Relaxed structures from a DFT study of these cases:
- an O vacancy with added H and NH2 near the interface of SiO2 on Si(001) (model 2)
- an O vacancy near the interface of SiO2 on Si(001) (model 2)

They can include metastable forms and reference structures, such as a clean host or a free molecule. Learned potentials proposed many of the starting structures, and made any amorphous part.

A periodic cell (H9NO83Si167, charge +1, net moment 1 μB), relaxed in r2SCAN:
260
Lattice="12.1738 0 0 0 12.1738 0 0.0833 -0.0539 29.9199" pbc="T T T"
H 12.11 8.193 0.052
Si 9.053 6.965 0.203
Si 7.02 10.765 0.538
Si 4.101 5.263 0.659
O 7.838 7.951 0.659
Si 0.926 0.425 0.807
O 8.586 5.591 0.923
H 3.517 1.25 1.108
Si 10.049 3.025 1.083
O 3.852 6.813 1.053
Si 11.149 7.771 1.086
O 2.033 11.438 1.138
Si 4.903 1.777 1.209
Si 0.013 4.113 1.211
Si 10.899 11.661 1.25
Si 7.302 8.859 1.935
O 2.972 9.115 1.884
Si 6.134 0.071 2.208
Si 8.719 4.606 2.225
Si 1.12 2.35 2.291
Si 4.726 3.774 2.364
Si 3.526 7.664 2.409
Si 2.499 10.58 2.45
Si 9.905 1.167 2.474
Si 12.039 6.082 2.458
Si 10.978 9.672 2.458
Si 6.724 4.29 3.533
Si 5.572 8.016 3.503
Si 7.913 0.681 3.632
Si 9.017 9.208 3.616
Si 4.338 11.514 3.611
Si 2.943 3.021 3.673
Si 1.779 6.69 3.698
Si 10.256 5.475 3.815
Si 0.619 10.239 3.822
Si 11.63 1.829 3.867
Si 6.112 6.143 4.897
Si 3.66 1.18 4.973
Si 7.29 2.495 4.991
Si 2.374 4.852 5.046
Si 9.62 7.367 5.039
Si 4.92 9.729 5.012
Si 8.472 11.013 5.014
Si 0.029 12.123 5.122
Si 10.952 3.671 5.153
Si 1.202 8.444 5.161
Si 4.271 5.494 6.307
Si 1.872 0.581 6.413
Si 5.467 1.847 6.352
Si 9.093 3.052 6.426
Si 7.839 6.725 6.405
Si 11.48 7.905 6.427
Si 3.081 9.108 6.396
Si 6.684 10.377 6.402
Si 10.316 11.562 6.399
Si 0.597 4.286 6.481
Si 6.076 0.027 7.74
Si 4.857 3.676 7.721
Si 3.656 7.287 7.742
Si 9.723 1.213 7.765
Si 1.226 2.414 7.77
Si 8.48 4.892 7.765
Si 12.119 6.106 7.811
Si 7.261 8.553 7.772
Si 10.911 9.748 7.773
Si 2.455 10.933 7.764
Si 7.907 0.595 9.111
Si 11.565 1.803 9.13
Si 3.035 3.058 9.12
Si 6.667 4.266 9.126
Si 1.806 6.735 9.116
Si 5.441 7.934 9.128
Si 9.091 9.145 9.132
Si 0.59 10.355 9.105
Si 4.261 11.585 9.11
Si 10.3 5.48 9.155
Si 3.635 1.213 10.483
Si 7.277 2.402 10.459
Si 10.927 3.628 10.48
Si 2.401 4.898 10.461
Si 6.072 6.116 10.475
Si 9.702 7.334 10.489
Si 1.185 8.558 10.494
Si 4.841 9.774 10.483
Si 8.518 10.97 10.511
Si 12.172 12.149 10.517
Si 5.465 1.786 11.835
Si 9.1 2.974 11.82
Si 0.569 4.298 11.827
Si 4.238 5.497 11.809
Si 7.889 6.739 11.848
Si 2.998 9.216 11.845
Si 6.669 10.38 11.833
Si 1.83 0.589 11.883
Si 11.514 7.959 11.857
Si 10.358 11.534 11.908
Si 1.224 2.471 13.15
Si 4.872 3.641 13.13
Si 8.457 4.829 13.093
Si 3.615 7.36 13.11
Si 9.721 1.182 13.248
Si 12.047 6.116 13.186
Si 7.313 8.604 13.207
Si 10.95 9.72 13.346
Si 6.029 12.143 13.252
Si 2.417 10.965 13.354
Si 1.758 6.775 14.412
Si 11.6 1.888 14.519
Si 3.084 3.02 14.483
Si 6.679 4.242 14.493
Si 10.169 5.48 14.513
Si 5.441 7.972 14.458
Si 7.863 0.541 14.592
Si 9.079 9.206 14.712
Si 4.274 11.515 14.744
Si 0.577 10.39 14.78
Si 2.556 4.981 15.641
Si 6.145 6.158 15.73
Si 7.4 2.46 15.84
Si 10.948 3.718 15.876
Si 9.096 7.125 15.854
Si 12.151 0.184 16.039
Si 3.687 1.284 15.976
Si 1.395 8.484 16.026
Si 4.95 9.605 16.101
Si 8.499 11.034 16.16
H 11.275 6.458 16.326
O 7.592 6.675 16.399
Si 0.78 4.293 16.97
Si 4.163 6.018 17.043
Si 5.596 1.991 17.207
Si 9.332 2.63 17.209
Si 10.1 0.323 17.25
Si 12.076 7.231 17.285
Si 3.379 8.292 17.316
Si 1.862 0.745 17.377
Si 6.793 9.994 17.54
O 5.379 3.366 18.059
N 0.673 5.785 18.14
H 2.249 11.706 18.143
O 6.029 0.881 18.305
Si 1.573 2.787 18.538
H 1.611 5.971 18.501
O 11.162 7.718 18.508
O 9.087 3.367 18.676
Si 4.3 4.373 18.708
O 3.077 8.552 18.918
O 10.197 10.098 18.928
O 2.956 3.513 19.043
H 0.102 5.588 18.966
Si 6.035 11.613 19.024
Si 10.569 11.622 19.347
Si 7.215 8.434 19.377
O 6.259 7.101 19.46
Si 10.267 8.606 19.505
O 8.782 7.984 19.56
O 4.548 11.349 19.623
O 0.526 2.937 19.777
O 12.129 11.743 19.821
O 4.87 4.935 20.106
Si 8.921 3.156 20.278
O 7.077 11.651 20.267
Si 2.999 8.35 20.529
O 7.973 1.888 20.557
Si 5.41 6.359 20.65
H 6.843 9.216 20.576
O 9.67 12.041 20.631
O 2.372 0.041 20.809
O 10.367 2.834 20.917
O 1.486 7.895 20.901
O 11.058 8.681 20.9
Si 8.176 0.36 21.046
O 8.28 4.446 21.016
O 4.115 7.275 21.015
Si 3.696 11.283 20.993
Si 11.944 2.739 21.196
Si 0.795 12.107 21.172
O 3.265 9.751 21.26
O 11.756 6.371 21.748
Si 0.066 7.915 21.698
O 0.227 1.313 21.785
O 6.357 5.997 21.913
O 4.607 11.748 22.229
O 0.149 3.869 22.263
Si 7.352 4.771 22.322
O 0.656 10.954 22.264
H 8.016 0.22 22.493
O 6.565 3.414 22.739
Si 12.019 5.299 22.93
O 0.135 8.622 23.155
Si 12.229 10.202 23.549
O 8.233 5.212 23.608
O 1.149 5.809 23.709
Si 4.612 0.023 23.782
O 4.957 1.592 23.779
O 10.717 10.737 23.771
O 10.799 5.319 23.964
Si 6.115 2.653 24.103
O 3.145 11.905 24.396
Si 9.437 4.79 24.617
O 5.723 11.419 24.64
O 9.582 3.177 24.717
O 7.352 1.865 24.807
O 8.214 10.645 24.765
O 5.592 6.373 24.941
O 6.321 8.895 24.943
O 0.972 10.489 24.853
O 3.235 5.213 24.996
Si 9.736 11.097 25.014
O 5.51 3.765 25.092
O 9.682 0.541 25.208
Si 1.654 5.414 25.183
Si 8.854 1.92 25.428
Si 6.737 10.4 25.354
Si 4.741 5.112 25.495
Si 2.391 10.98 25.482
O 0.962 3.992 25.591
Si 6.05 7.613 25.872
O 3.316 9.713 25.875
O 9.228 5.457 26.078
O 1.29 6.633 26.189
O 10.321 10.184 26.209
O 2.91 2.485 26.53
O 7.393 7.248 26.692
O 0.449 1.569 26.806
Si 1.372 2.926 26.753
O 4.87 7.924 26.933
O 2.147 11.77 26.866
O 8.78 2.238 27.007
O 6.683 10.544 26.983
O 4.724 5.182 27.111
H 3.614 2.648 27.168
Si 8.283 6.03 27.266
Si 3.737 9.008 27.283
O 12.024 8.515 27.488
Si 1.097 7.443 27.584
Si 11.131 9.884 27.565
Si 0.901 0.245 27.661
O 7.301 4.824 27.747
O 12.005 11.223 27.843
O 2.433 8.305 27.926
O 5.422 2.933 28.07
O 1.139 3.709 28.131
Si 5.765 4.525 28.145
O 5.506 0.309 28.252
O 4.416 10.074 28.31
Si 5.834 10.883 28.354
O 9.274 0.162 28.484
Si 8.874 1.732 28.524
O 9.144 6.604 28.516
O 0.918 6.292 28.727
O 10.001 9.798 28.749
Si 5.859 1.691 29.03
O 1.272 0.757 29.157
O 7.453 1.841 29.282
Si 1.306 4.799 29.29
O 9.875 2.659 29.391
O 5.487 5.142 29.604
Si 9.386 11.104 29.573
O 2.877 4.73 29.745

A periodic cell (H9NO83Si167, charge -1, net moment 1 μB), relaxed in r2SCAN:
260
Lattice="12.1738 0 0 0 12.1738 0 0.0833 -0.0539 29.9199" pbc="T T T"
H 12.09 8.195 0.045
Si 9.045 6.969 0.208
Si 7.01 10.773 0.543
Si 4.089 5.271 0.665
O 7.833 7.963 0.651
Si 0.918 0.434 0.815
O 8.569 5.593 0.915
H 3.506 1.264 1.089
Si 10.044 3.036 1.085
O 3.839 6.822 1.052
Si 11.14 7.775 1.091
O 2.027 11.445 1.133
Si 4.894 1.785 1.212
Si 0.006 4.121 1.219
Si 10.893 11.668 1.252
Si 7.299 8.865 1.941
O 2.967 9.125 1.871
Si 6.125 0.078 2.213
Si 8.715 4.615 2.229
Si 1.118 2.358 2.295
Si 4.719 3.783 2.366
Si 3.521 7.676 2.412
Si 9.9 1.177 2.472
Si 12.037 6.092 2.463
Si 10.972 9.68 2.459
Si 2.493 10.587 2.45
Si 6.721 4.297 3.531
Si 5.569 8.026 3.501
Si 7.91 0.686 3.631
Si 9.011 9.213 3.618
Si 4.329 11.523 3.614
Si 2.942 3.027 3.68
Si 1.779 6.702 3.705
Si 10.25 5.486 3.816
Si 0.616 10.247 3.825
Si 11.625 1.838 3.871
Si 6.107 6.152 4.889
Si 3.659 1.189 4.976
Si 7.288 2.503 4.985
Si 2.374 4.862 5.05
Si 9.625 7.375 5.045
Si 4.918 9.738 5.011
Si 8.472 11.019 5.015
Si 0.028 12.131 5.129
Si 10.947 3.683 5.155
Si 1.2 8.457 5.169
Si 4.272 5.507 6.308
Si 1.873 0.591 6.418
Si 5.469 1.855 6.353
Si 9.09 3.058 6.427
Si 7.838 6.728 6.4
Si 11.483 7.912 6.442
Si 3.082 9.122 6.403
Si 6.684 10.385 6.402
Si 10.314 11.565 6.407
Si 0.595 4.294 6.485
Si 6.078 0.035 7.742
Si 4.862 3.687 7.72
Si 3.658 7.297 7.747
Si 9.717 1.221 7.765
Si 1.228 2.423 7.774
Si 8.482 4.899 7.765
Si 12.126 6.114 7.821
Si 7.261 8.557 7.767
Si 10.919 9.756 7.785
Si 2.46 10.948 7.775
Si 7.901 0.604 9.117
Si 11.561 1.806 9.126
Si 3.048 3.065 9.118
Si 6.668 4.275 9.129
Si 1.816 6.743 9.128
Si 5.444 7.943 9.131
Si 9.089 9.147 9.129
Si 0.601 10.364 9.118
Si 4.27 11.599 9.123
Si 10.3 5.486 9.156
Si 12.174 -0.013 10.524
Si 3.645 1.233 10.496
Si 7.268 2.411 10.469
Si 10.923 3.629 10.474
Si 2.425 4.9 10.463
Si 6.077 6.126 10.477
Si 9.706 7.342 10.495
Si 1.204 8.567 10.509
Si 4.852 9.784 10.489
Si 8.515 10.974 10.503
Si 9.094 2.984 11.819
Si 0.581 4.287 11.799
Si 4.253 5.508 11.823
Si 6.679 10.39 11.844
Si 1.838 0.596 11.885
Si 5.46 1.821 11.874
Si 7.89 6.749 11.854
Si 11.525 7.966 11.856
Si 3.024 9.215 11.865
Si 10.35 11.527 11.894
Si 8.476 4.842 13.095
Si 12.085 6.102 13.138
Si 3.657 7.361 13.142
Si 9.702 1.17 13.225
Si 1.228 2.476 13.15
Si 4.873 3.685 13.193
Si 7.336 8.623 13.219
Si 6.023 -0.021 13.265
Si 10.963 9.735 13.343
Si 2.414 10.972 13.351
Si 1.765 6.804 14.393
Si 11.584 1.845 14.48
Si 3.05 3.075 14.527
Si 6.714 4.294 14.535
Si 10.227 5.478 14.479
Si 5.492 7.981 14.5
Si 7.859 0.544 14.604
Si 9.114 9.169 14.718
Si 4.257 11.527 14.749
Si 0.595 10.371 14.783
Si 2.51 5.044 15.699
Si 10.925 3.662 15.801
Si 6.297 6.227 15.817
H 11.805 6.201 15.847
Si 7.38 2.468 15.856
Si 9.329 7.116 15.919
Si 12.141 0.168 16.024
Si 3.657 1.303 15.97
Si 1.187 8.407 16.029
Si 4.877 9.601 16.11
Si 8.487 11.01 16.152
O 7.78 6.697 16.482
Si 0.642 4.393 16.959
Si 4.191 6.063 17.042
Si 11.51 7.205 17.027
Si 10.088 0.305 17.249
Si 5.555 2.003 17.206
Si 9.33 2.62 17.189
Si 3.241 8.281 17.289
Si 1.82 0.819 17.367
Si 6.758 9.981 17.535
O 5.315 3.353 18.09
N 12.215 5.734 18.082
H 2.203 11.812 18.183
O 5.995 0.871 18.284
Si 1.497 2.893 18.501
O 11.317 8.041 18.468
O 9.143 3.408 18.659
Si 4.253 4.412 18.697
H 11.477 5.382 18.694
H 0.743 6.103 18.724
O 3.026 8.577 18.907
O 2.887 3.59 19.042
Si 6.02 11.613 19.018
O 9.921 10.167 19.139
Si 7.277 8.404 19.333
O 8.829 7.856 19.413
Si 10.486 11.662 19.388
O 6.254 7.126 19.486
Si 10.253 8.637 19.488
O 4.533 11.352 19.631
O 0.462 2.944 19.77
O 12.06 11.688 19.849
O 4.848 4.952 20.105
Si 8.899 3.217 20.251
O 7.058 11.704 20.27
O 7.9 1.982 20.507
Si 2.953 8.358 20.506
Si 5.377 6.379 20.644
H 7.05 9.203 20.562
O 9.649 0.057 20.663
O 2.329 0.043 20.796
O 1.448 7.898 20.911
O 10.984 8.659 20.931
Si 8.122 0.466 21.029
O 10.316 2.906 20.966
O 8.244 4.509 20.985
O 4.081 7.295 21.004
Si 3.654 11.284 20.977
Si 11.902 2.753 21.19
Si 0.751 12.105 21.163
O 3.221 9.757 21.254
Si 12.196 7.914 21.69
O 0.171 1.313 21.765
O 11.729 6.364 21.76
O 6.308 6.013 21.93
O 4.554 11.754 22.226
O 0.145 3.857 22.281
Si 7.329 4.802 22.305
O 0.65 10.977 22.29
H 7.94 0.357 22.479
O 6.572 3.428 22.74
Si 12.009 5.292 22.93
O 0.108 8.625 23.153
Si 12.214 10.201 23.549
O 8.227 5.236 23.588
O 1.137 5.811 23.711
Si 4.586 0.033 23.771
O 4.947 1.601 23.765
O 10.703 10.743 23.777
O 10.796 5.314 23.979
Si 6.105 2.662 24.093
O 3.125 11.928 24.411
Si 9.417 4.802 24.605
O 5.699 11.423 24.624
O 9.549 3.187 24.712
O 7.327 1.87 24.82
O 8.194 10.659 24.756
O 5.588 6.381 24.948
O 6.307 8.903 24.943
O 0.957 10.482 24.861
O 3.226 5.23 24.998
Si 9.717 11.105 25.012
O 5.491 3.772 25.081
O 9.663 0.55 25.207
Si 1.643 5.425 25.184
Si 6.716 10.414 25.345
Si 8.833 1.928 25.43
Si 4.732 5.121 25.494
Si 2.373 10.986 25.483
O 0.961 4 25.598
Si 6.039 7.625 25.876
O 3.308 9.724 25.872
O 9.203 5.47 26.068
O 1.278 6.646 26.187
O 10.292 10.19 26.211
O 2.905 2.492 26.547
O 7.38 7.264 26.7
O 0.444 1.577 26.805
Si 1.366 2.935 26.763
O 4.855 7.933 26.933
O 2.131 11.769 26.872
O 8.774 2.247 27.008
O 6.665 10.559 26.973
O 4.712 5.187 27.109
H 3.61 2.665 27.182
Si 8.27 6.041 27.267
Si 3.726 9.023 27.283
O 12.009 8.526 27.482
Si 1.083 7.455 27.584
Si 11.11 9.894 27.565
Si 0.887 0.252 27.665
O 7.286 4.834 27.742
O 11.985 11.234 27.831
O 2.417 8.322 27.921
O 5.411 2.943 28.07
O 1.122 3.718 28.137
Si 5.752 4.534 28.148
O 5.501 0.323 28.246
O 4.407 10.088 28.305
Si 5.829 10.895 28.357
O 9.26 0.169 28.485
Si 8.868 1.742 28.528
O 9.137 6.609 28.514
O 0.908 6.301 28.721
O 9.986 9.808 28.749
Si 5.85 1.701 29.037
O 1.258 0.762 29.157
O 7.445 1.861 29.277
Si 1.295 4.809 29.299
O 9.874 2.666 29.386
O 5.475 5.156 29.602
Si 9.374 11.115 29.583
O 2.871 4.745 29.732

A periodic cell (H9NO83Si167), relaxed in r2SCAN:
260
Lattice="12.1738 0 0 0 12.1738 0 0.0833 -0.0539 29.9199" pbc="T T T"
H 12.123 8.184 0.047
Si 9.068 6.954 0.193
Si 7.029 10.752 0.532
O 7.85 7.937 0.649
Si 4.11 5.252 0.654
Si 0.93 0.414 0.814
O 8.603 5.577 0.909
O 3.862 6.802 1.045
H 3.524 1.237 1.103
Si 10.06 3.014 1.08
Si 11.162 7.76 1.08
O 2.04 11.427 1.134
Si 4.909 1.764 1.207
Si 0.023 4.102 1.209
Si 10.906 11.649 1.254
Si 7.314 8.844 1.928
O 2.981 9.103 1.873
Si 6.142 0.057 2.203
Si 8.73 4.597 2.217
Si 1.129 2.34 2.292
Si 4.734 3.763 2.359
Si 3.536 7.653 2.402
Si 2.508 10.567 2.445
Si 9.913 1.156 2.472
Si 12.05 6.073 2.453
Si 10.988 9.658 2.456
Si 6.735 4.279 3.523
Si 5.583 8.005 3.495
Si 7.922 0.667 3.627
Si 9.026 9.192 3.611
Si 4.347 11.5 3.606
Si 2.953 3.01 3.671
Si 1.791 6.681 3.693
Si 10.267 5.465 3.809
Si 0.63 10.226 3.819
Si 11.638 1.819 3.866
Si 6.124 6.131 4.887
Si 3.67 1.167 4.966
Si 7.3 2.484 4.981
Si 2.385 4.843 5.041
Si 9.632 7.354 5.036
Si 4.932 9.717 5.007
Si 8.483 10.997 5.008
Si 10.962 3.662 5.149
Si 0.038 12.112 5.118
Si 1.215 8.433 5.159
Si 5.478 1.834 6.342
Si 4.284 5.484 6.298
Si 1.882 0.57 6.406
Si 9.102 3.041 6.418
Si 7.85 6.708 6.397
Si 11.494 7.891 6.425
Si 3.095 9.097 6.395
Si 6.696 10.364 6.398
Si 10.326 11.545 6.395
Si 0.609 4.277 6.475
Si 6.087 0.016 7.732
Si 4.872 3.664 7.708
Si 3.671 7.274 7.737
Si 9.73 1.2 7.753
Si 1.24 2.406 7.762
Si 8.49 4.878 7.76
Si 12.134 6.092 7.81
Si 7.272 8.534 7.762
Si 10.928 9.732 7.772
Si 2.468 10.926 7.76
Si 7.913 0.591 9.105
Si 11.575 1.787 9.111
Si 3.056 3.048 9.108
Si 6.676 4.251 9.12
Si 10.31 5.463 9.149
Si 1.824 6.718 9.115
Si 5.455 7.917 9.124
Si 9.101 9.125 9.12
Si 0.61 10.338 9.106
Si 4.273 11.581 9.105
Si 3.659 1.215 10.481
Si 7.284 2.395 10.465
Si 10.936 3.604 10.464
Si 2.428 4.88 10.458
Si 6.082 6.096 10.474
Si 9.714 7.319 10.483
Si 1.211 8.538 10.498
Si 4.846 9.762 10.468
Si 8.522 10.954 10.485
Si 12.188 12.143 10.5
Si 9.111 2.965 11.819
Si 0.588 4.258 11.796
Si 4.255 5.486 11.824
Si 7.897 6.724 11.841
Si 11.532 7.94 11.848
Si 6.668 10.381 11.806
Si 1.852 0.579 11.862
Si 5.475 1.798 11.86
Si 3.03 9.188 11.856
Si 10.362 11.516 11.868
Si 1.243 2.447 13.142
Si 8.498 4.83 13.101
Si 12.098 6.076 13.14
Si 3.65 7.338 13.149
Si 9.718 1.145 13.223
Si 4.894 3.656 13.179
Si 7.302 8.607 13.166
Si 6.031 12.129 13.248
Si 10.973 9.726 13.311
Si 2.427 10.957 13.325
Si 1.768 6.73 14.404
Si 11.604 1.815 14.476
Si 3.079 3.027 14.508
Si 6.734 4.269 14.53
Si 10.258 5.435 14.494
Si 5.494 7.958 14.498
Si 7.864 0.518 14.592
Si 9.071 9.183 14.624
Si 0.613 10.348 14.743
Si 4.269 11.497 14.733
Si 2.54 4.973 15.695
Si 7.408 2.444 15.845
Si 10.978 3.627 15.815
Si 6.327 6.206 15.809
Si 9.339 7.154 15.802
Si 12.155 0.127 16.009
Si 3.675 1.263 15.964
Si 1.163 8.364 15.985
Si 4.856 9.568 16.11
Si 8.48 10.973 16.137
O 7.834 6.684 16.427
H 10.823 9.505 16.862
Si 0.686 4.357 16.99
Si 4.209 6.016 17.043
Si 11.198 8.049 17.034
Si 10.105 0.246 17.246
Si 5.581 1.982 17.193
Si 9.358 2.586 17.192
Si 3.215 8.221 17.294
Si 1.839 0.748 17.357
Si 6.744 9.951 17.542
N 0.113 5.729 17.915
O 5.346 3.338 18.069
H 2.222 11.709 18.13
O 6.041 0.854 18.262
Si 1.515 2.812 18.492
H 11.483 5.54 18.502
H 0.784 6.219 18.495
O 9.137 3.374 18.647
Si 4.257 4.357 18.7
O 11.166 7.911 18.679
O 2.998 8.516 18.905
O 2.915 3.495 19.023
Si 6.036 11.607 19.017
O 9.874 10.147 19.25
Si 7.16 8.406 19.407
Si 10.488 11.635 19.413
O 6.18 7.091 19.484
O 4.545 11.376 19.625
O 8.704 7.903 19.658
Si 10.151 8.632 19.695
O 0.481 2.836 19.754
O 12.063 11.646 19.864
O 4.824 4.899 20.117
Si 8.907 3.211 20.247
O 7.092 11.691 20.253
O 7.894 1.986 20.516
Si 2.93 8.33 20.515
H 6.773 9.224 20.58
O 9.667 0.101 20.661
Si 5.332 6.331 20.66
O 2.328 0.017 20.793
O 1.413 7.943 20.932
Si 8.131 0.472 21.03
O 10.328 2.902 20.952
O 8.249 4.508 20.971
O 4.026 7.235 21.019
Si 3.664 11.273 20.971
O 10.934 8.681 21.099
Si 11.912 2.718 21.176
O 3.262 9.734 21.222
Si 0.754 12.076 21.179
O 0.158 1.279 21.78
O 11.735 6.363 21.789
Si 12.194 7.912 21.764
O 6.291 5.982 21.928
O 0.176 3.84 22.239
O 4.557 11.733 22.227
Si 7.341 4.791 22.299
O 0.674 10.943 22.305
H 7.94 0.342 22.477
O 6.602 3.411 22.748
Si 12.032 5.259 22.921
O 0.156 8.605 23.232
O 8.251 5.237 23.57
Si 0.065 10.191 23.583
O 1.163 5.772 23.703
Si 4.599 0.02 23.769
O 4.961 1.587 23.752
O 10.724 10.733 23.789
O 10.827 5.258 23.979
Si 6.12 2.642 24.092
O 3.145 11.924 24.425
Si 9.43 4.782 24.593
O 5.716 11.409 24.618
O 9.536 3.167 24.706
O 7.328 1.836 24.828
O 8.211 10.639 24.757
O 5.61 6.359 24.945
O 6.321 8.886 24.939
O 0.97 10.503 24.895
O 3.245 5.211 25.005
Si 9.732 11.09 25.018
O 5.508 3.75 25.084
O 9.672 0.533 25.22
Si 1.661 5.397 25.178
Si 6.731 10.397 25.338
Si 8.835 1.907 25.431
Si 4.752 5.101 25.494
Si 2.399 10.984 25.501
O 0.981 3.971 25.596
Si 6.056 7.607 25.87
O 3.328 9.713 25.875
O 9.22 5.457 26.054
O 1.287 6.617 26.182
O 10.305 10.176 26.221
O 2.925 2.46 26.549
O 7.396 7.25 26.699
O 0.463 1.551 26.805
Si 1.387 2.908 26.758
O 4.871 7.911 26.927
O 2.168 11.755 26.9
O 8.778 2.231 27.011
O 6.677 10.541 26.97
O 4.737 5.167 27.11
H 3.633 2.653 27.174
Si 8.291 6.026 27.255
Si 3.741 8.999 27.279
O 12.025 8.502 27.483
Si 1.099 7.43 27.574
Si 11.133 9.873 27.564
Si 0.908 0.231 27.669
O 7.313 4.819 27.744
O 12.011 11.209 27.842
O 2.434 8.295 27.915
O 5.441 2.923 28.069
O 1.144 3.692 28.134
Si 5.78 4.516 28.143
O 5.509 0.299 28.253
O 4.424 10.057 28.313
Si 5.838 10.872 28.348
O 9.287 0.151 28.484
Si 8.881 1.72 28.525
O 9.16 6.595 28.504
O 0.925 6.279 28.72
O 10.011 9.785 28.756
Si 5.868 1.678 29.032
O 1.265 0.752 29.165
O 7.462 1.821 29.287
Si 1.315 4.788 29.288
O 9.882 2.649 29.389
O 5.499 5.131 29.603
Si 9.395 11.094 29.575
O 2.888 4.721 29.735
